Formula & Space group & System & Method & Remark & Result \\
\hline
β-Si3N4(0001) with 6.0 NH2/nm² and 6.0 NH/nm² & - & gain peak (mostly the bend of NH bonded to Mo and Si) in the infrared difference spectrum (after less before, reacting groups only, field normal to the surface, 20 cm-1 line width) of the step N-H* + Mo(NtBu)2(NMe2)2 → N-Mo(NtBu)2(NMe2)* + HNMe2, 1.5 nm² per periodic cell & r²SCAN+rVV10 & such values missed their lab check in r2SCAN+rVV10; the product may have lower forms & harmonic wavenumber 1128 cm-1 \\
cubic wolfram & No. 229 & random distribution of Pd on the W sublattice, mean over directions with stationary atoms, 3.0 defects for every 100 sites of the host lattice & PBEsol + Kubo-Greenwood & - & residual resistivity 22.9 μΩ cm; residual resistivity per defect concentration 7.6 μΩ cm per % of sites \\
sublimation 1/2 Sr2(iPr-guan)4(s) → SrC18H40N6(g) & - & P-1 phase, molecular solid, 2 formula units in each primitive cell & r²SCAN-D4//rev-vdW-DF2 & the same calculation in rev-vdW-DF2 missed its lab check on differences between like compounds & static sublimation energy (no vibrations) 192.5 kJ/mol; sublimation enthalpy at 298 K (estimated as the static energy minus 2RT) 187.6 kJ/mol \\
rutile cell of 16 TiO2 formula units in which sulfur replaces 1 of the oxygen atoms & - & stress-free, space group Fmm2, the ideal rutile cell's axes a ≤ b, single domain at 0 K and fixed strain & DFT-LDA & the same calculation in r2SCAN+rVV10 missed its lab check; the rutile cell can't hold a distortion that may lower it; a very soft mode makes the permittivity uncertain along one axis; the cell is polar, so this may be a frozen ferroelectric's response; undoped rutile TiO2 comes out much too soft & lowest principal static permittivity 57.2; middle principal static permittivity 367; highest principal static permittivity 444 \\
wurtzite aluminium nitride & - & nearest-neighbor B_Al–Ge_Al pair, charge -1, atom: Ge with 3 N at 2.00 to 2.05 Å, part of the defect & PBEsol ΔSCF on r²SCAN geometries & such values missed their lab check & core-level Ge 2p binding-energy shift (relative to Ge on Al's site at charge +1) -2.47 eV \\
zircon-type hafnium(IV) silicate & - & nearest-neighbor P_Si–Y_Hf pair, charge -1, spin 1/2, about C1 symmetry, nucleus: O with 1 P at 1.68 Å and 2 Hf at 2.11 to 2.18 Å, 1.68 Å from the atom with the most spin & PBEsol on HSE06 geometries & this charge is never the stable one & isotropic ¹⁷O hyperfine coupling a -126 MHz; axial ¹⁷O hyperfine coupling b (A∥ = a + 2b) -23.5 MHz; quadrupole coupling eQVzz/h of ¹⁷O -3.99 MHz; net spin on the atom (in its Voronoi cell) 0.157 electrons \\
Co & Fm-3m & H-O pair (interstitial H and interstitial O), 108-site supercell, 4.31 Å apart, sharing no host neighbours, H beside 6 Co, O beside 6 Co & RPBE on rescaled r²SCAN geometries & not checked against measurements & binding energy (positive if they attract) -0.007 eV \\
bare monoclinic HfO2(-111) & - & C atom (bonded to H and 2 C; one of 4 alike) of intact adsorbed benzotriazole, coverage 0.76 per nm² & r²SCAN on r²SCAN+rVV10 geometries & at best metastable, as a reacted form is lower & Bader charge of C (ground state) 0.04 e; range of the initial-state C 1s shifts over the like atoms (highest less lowest) 0.28 eV \\
alpha-aluminium oxide & - & Os_Al, charge +2, spin 3/2, about C3 symmetry, nucleus: Al with 6 O at 1.84 to 1.96 Å, 3.33 Å from the atom with the most spin, mean of 3 alike & PBEsol on HSE06 geometries & - & quadrupole coupling eQVzz/h of ²⁷Al -1.96 MHz; net spin on the atom (in its Voronoi cell) 0.007 electrons \\
monoclinic zirconium oxide & No. 14 & Au_Zr, net magnetization 0 μB (q = -1), 1 μB (q = -2) & DD-r²SCAN & such values missed their lab check & vertical emission energy if radiative (electron capture at charge -1) 1.02 eV; vertical photoionization energy (electron release from charge -2) 3.76 eV \\
Ir(111)-(2×2) with 0.25 ML of O in fcc sites & - & B atom (bonded to 3 C, and to O of the surface) of intact adsorbed BMe3, surface coverage 0.98 nm⁻² & r²SCAN+rVV10 & - & bond length B-C 1.61 Å; bond length B-O (to the surface) 1.67 Å; height above the adsorbate-free surface's top heavy atom 1.7 Å \\
Na-doped KTaO3 perovskite (2 Na replacing K per 8 f.u.) & - & single quasirandom supercell, fully relaxed at zero pressure, P4/mmm phase, pseudocubic lattice parameters a ≤ b ≤ c & DFT (PBEsol) & not checked against measurements & lattice constant a 3.977 Å; lattice constant b 3.977 Å; lattice constant c 3.977 Å; volume per formula unit 62.89 Å³; mean bond angle at the anions that join octahedra 179.4 degrees \\
α-quartz silicon(IV) oxide & No. 154 & nearest-neighbor S_O–O_i pair, charge -1, spin 1/2, about C1 symmetry, nucleus: Si with 4 O at 1.64 to 1.77 Å and 1 S at 2.09 Å, 2.09 Å from the atom with the most spin & DD-PBE0 on HSE06 geometries & this charge is never the stable one; the isotropic part lacks core polarization & isotropic ²⁹Si hyperfine coupling a 14.5 MHz; axial ²⁹Si hyperfine coupling b (A∥ = a + 2b) -0.98 MHz \\
one added water molecule (whole or as two hydroxyls) in amorphous Ga-Zn oxide (Ga:Zn = 1:2) & - & at a site beside a void where it rests at charge 0 as two hydroxyls, with O bonded to Ga at 1.90 Å, Zn at 2.03 Å, Zn at 2.44 Å, and O bonded to Zn at 1.99 Å, Zn at 2.05 Å, Zn at 2.36 Å, Fermi level at the conduction band minimum, against water vapour & HISS & a learned potential made the glass; not checked against measurements, and a related check on crystals missed; without dispersion; one site in one model & formation energy (charge 0) -0.71 eV \\
diamond cubic elemental silicon & No. 227 & nearest-neighbor Au_Si–Cr_i pair, charge -1, spin 2, about Cs symmetry, nucleus: Cr with 9 Si at 2.48 to 2.80 Å and 1 Au at 2.59 Å, part of the defect and with the most spin & HSE06 hybrid DFT & not checked against measurements; sensitive to the k-mesh; rough, as it's sensitive to the k-mesh; the sign means little, as η is near 1 & quadrupole coupling eQVzz/h of ⁵³Cr -9.53 MHz; field-gradient asymmetry η 0.99 \\
amorphous Ga-Zn-O with Ga:Zn = 2:1 & - & Ga atom (bonded to 4 O; 3.87 Å from the defect) at an O vacancy holding two H (charge +2; as one H on metal and a hydroxyl; the missing O was bonded to 2 Ga and 1 Zn; nearest metals Ga at 1.8 Å, Ga at 1.9 Å, Zn at 3.2 Å, Ga at 3.4 Å and Ga at 3.5 Å) & r2SCAN meta-GGA & such values missed their lab check; a learned potential made the glass & quadrupole coupling C_Q of ⁷¹Ga -21.6 MHz; field-gradient asymmetry η 0.60 \\
c-boron nitride & - & N_B, Cs-symmetric defect, net charge -1 & RPBE at r²SCAN's lattice & - & mean distance from N to 2 N neighbours (for the defect's N) 1.463 Å \\
TaF5 on Si-terminated TaSi2(10-12) with 6.5 I atoms per nm² preadsorbed & - & slab cell with a surface area of 1.53 nm² & r²SCAN+rVV10//rev-vdW-DF2 & the same calculation in rev-vdW-DF2 missed its lab check on clean surfaces; the surface itself rearranges; an adsorbed state may be short-lived; the search may have missed a lower arrangement of the layer; it binds differently on the clean surface & change in adsorption energy from the clean surface (positive if weaker) 0.26 eV \\
amorphous In-Zn-O with In:Zn = 2:1 & - & O atom (neighbours Zn at 1.93 Å (which has 4 O), Zn at 2.03 Å (4 O), Zn at 2.05 Å (4 O), In at 2.22 Å (6 O)), melt-quench model no. 1, without defects, 1 eV smearing, energy calibration from the experimental ZnO peak position & LAK with a full core hole on r²SCAN geometries & such values missed their lab check; a learned potential made the glass & onset of the O K-edge absorption (where the cross-section reaches 0.25 Mb) 531.94 eV; centroid of the O K-edge absorption (over 528 to 548 eV) 538.35 eV; peak energy of the O K-edge absorption (1st of 3 peaks) 534.1 eV; peak energy of the O K-edge absorption (2nd of 3 peaks) 540.8 eV; peak energy of the O K-edge absorption (3rd of 3 peaks) 546.1 eV \\
monoclinic (P21/c) ZrO2 with Al on 6.25% of the cation sites and Cl on 3.12% of the anion sites & - & stress-free, one quasi-random Zr30Al2O62Cl2 cell & DFT (PBEsol) & - & mean static permittivity (at fixed strain) 20.5; lowest principal static permittivity (at fixed strain) 17.5; middle principal static permittivity (at fixed strain) 21.0; highest principal static permittivity (at fixed strain) 23.0 \\
HCO adsorbed on the (10-15) surface of Ru precovered with 2.4 Me-amd per nm² & - & 1.69 nm² cell, Me-amd: N,N'-dimethylacetamidinate & optB88-vdW//rev-vdW-DF2 & the same calculation in rev-vdW-DF2 missed its lab check on clean surfaces; an adsorbed state may be short-lived & formation energy (against CH4(g), H2O(g) and H2(g)) 0.93 eV \\
HCOOH* dissociation to CHOH* + O* on PF3/Rh(111) with 3.0 PF3 species/nm² & - & slab cell with a surface area of 1.01 nm² & harmonic transition-state theory on RPBE//rev-vdW-DF2 & the barrier may be too high, as the path starts above the reactants' lowest state & log10 of the forward rate constant in s⁻¹ (200 °C) -1.4; log10 of the forward rate constant in s⁻¹ (300 °C) 1.0; log10 of the forward rate constant in s⁻¹ (400 °C) 2.7 \\
amorphous In-Ga-Zn oxide (In:Ga:Zn = 5:1:3) & - & In atom (bonded to 6 O; 3.92 Å from the defect) at an O vacancy (charge +2; the missing O was bonded to 2 In and 2 Zn; nearest metals In at 2.3 Å, In at 2.5 Å, Zn at 2.5 Å, Zn at 2.7 Å and Zn at 2.8 Å) & LAK on r²SCAN geometries & such values missed their lab check, which had only other elements; a learned potential made the glass; includes a lasting rearrangement of the glass & quadrupole coupling C_Q of ¹¹⁵In -250 MHz \\
zincblende gallium monoarsenide & No. 216 & Mo interstitial migration, path: the lowest for long-range travel, charge +2 & DFT (PBEsol) & a change of spin could lower the barrier; the same calculation in r2SCAN missed its lab check & migration volume (positive if pressure raises the barrier) 15.7 Å³; slope of the migration barrier with tensile biaxial strain in the (001) plane (minimum over orientations) -87 meV/%; slope of the migration barrier with tensile biaxial strain in the (001) plane (maximum over orientations) -51 meV/%; slope of the migration barrier with tensile strain under uniaxial stress along [110] (minimum over orientations) -53 meV/%; slope of the migration barrier with tensile strain under uniaxial stress along [110] (maximum over orientations) -16 meV/% \\
4H-carborundum & - & nearest-neighbor Mg_Si–Mg_Si pair, 4H polytype, charge +1, spin 5/2, on the hexagonal site of Si and the quasi-cubic site of Si, about Cs symmetry, nucleus: C with 3 Si at 1.86 Å and 1 Mg at 2.13 Å, 3.48 Å from the atom with the most spin, mean of 2 alike & PBEsol on HSE06 geometries & not a gapped ground state in this method & isotropic ¹³C hyperfine coupling a 5.16 MHz; axial ¹³C hyperfine coupling b (A∥ = a + 2b) 6.89 MHz; net spin on the atom (in its Voronoi cell) 0.383 electrons \\
dissociation of adsorbed C2H2 into adsorbed CHC and H on Si/Ti-terminated C54 TiSi2(131) (a < b < c setting) & - & - & r²SCAN+rVV10//rev-vdW-DF2 & not checked against measurements & reaction energy (each species adsorbed separately) 0.66 eV \\
gas-phase proton-transfer reaction W(OH)2Cl3 + H2O → W(OH)3Cl2 + HCl & - & - & PBE0-D3(BJ)//ωB97X-D3(BJ) & the same calculation in ωB97M-V missed its lab check on activation energies; the saddle lies below the separated products; strong spin-orbit coupling is left out & activation enthalpy at 298 K (from separated reactants, doublet path) 2.8 kJ/mol \\
gas-phase proton-transfer reaction VOCl3 + HI → VOCl2I + HCl & - & - & transition-state theory with Eckart tunneling on ωB97M-V//ωB97X-D3(BJ) & this method missed its lab check on rates & log10 of the rate constant in cm³ molecule⁻¹ s⁻¹ (100 °C, high-pressure limit) -23.8; log10 of the rate constant in cm³ molecule⁻¹ s⁻¹ (200 °C, high-pressure limit) -21.5; log10 of the rate constant in cm³ molecule⁻¹ s⁻¹ (300 °C, high-pressure limit) -20.0; log10 of the rate constant in cm³ molecule⁻¹ s⁻¹ (400 °C, high-pressure limit) -18.8 \\
interstitial oxygen near the interface between amorphous HfO2 and the underlying amorphous In2O3 & - & distance to interface 1 = 6.8 Å, in a-In2O3, local coordination 1 In + 2 O at q = +2, 4 In at q = -2 & HSE06 hybrid DFT & one site in one model; a metastable level; the glass itself may hold the carrier; the defect moves or rebonds away from this site; this method missed its lab check & transition level above valence band of amorphous In2O3 (+1/0) 1.14 eV; transition level below conduction band of amorphous In2O3 (+1/0) 0.90 eV; transition level above valence band of amorphous HfO2 (+1/0) 1.37 eV; transition level below conduction band of amorphous HfO2 (+1/0) 4.18 eV \\
a single Fe adatom at a close-packed step of Mo(110) & - & - & r²SCAN+rVV10 & this method missed its lab check on metal adatoms; the slab's magnetism may be an artefact & adsorption energy at the step's foot, from the free atom (negative if bound) -4.789 eV \\
near-interface Si dangling bond backed by three O, SiO2 on Si(001) & - & 3.1 Å into the amorphous SiO2 from interface 1, total charge 0, reaction: Si• + H2O → Si-OH + H & LC-ωPBE & one path at one site in one model; the bonds that change differ from those named; the released atom ends up bonded, not free; not checked against measurements & reverse barrier 1.81 eV \\
amorphous In-Zn-O with In:Zn = 1:3 & - & Zn atom (bonded to 4 O; 3.86 Å from the defect) at an O vacancy with one H 2.1 Å away (charge -1; as H on metal; the missing O was bonded to 2 In and 2 Zn; the metals nearest to the vacant site are Zn at 1.7 Å, In at 2.0 Å, Zn at 2.3 Å, In at 2.6 Å and Zn at 2.6 Å) & LAK on r²SCAN geometries & such values missed their lab check; a learned potential made the glass; it may ionize in a larger cell; metals trap two of the electrons, and in HSE06 such forms are almost never as stable as charge +1 & quadrupole coupling C_Q of ⁶⁷Zn 14.5 MHz \\